An O atom (neighbours Ga at 1.80 Å (which has 3 O), Zn at 2.20 Å (5 O), In at 2.22 Å (5 O), In at 2.40 Å (6 O); 2.51 Å from the defect) at an O vacancy (charge +2; the missing O was bonded to 2 In, 1 Ga and 1 Zn; nearest metals Ga at 2.2 Å, In at 2.3 Å, In at 2.6 Å, Zn at 3.7 Å and Zn at 3.7 Å) in low-density a-InGaZnO4 model with ρ = 5.53 g·cm⁻³ (broadening width 1 eV, energies corrected to reproduce the experimental peak in ZnO) was studied in r²SCAN with a full core hole (remark: not checked against measurements; a learned potential made the glass; includes a lasting rearrangement of the glass), where its peak cross-section of the O K-edge absorption (1st of 2 peaks) equals 1.20 Mb and its peak cross-section of the O K-edge absorption (2nd of 2 peaks) equals 0.90 Mb.